According to ωB97M-V without VV10//ωB97X-D3(BJ), gaseous MnEt(CO)4 (name: tetracarbonyl(ethyl)manganese) (remark: not checked against measurements) has a mean static electronic polarizability of 16.9 Å³.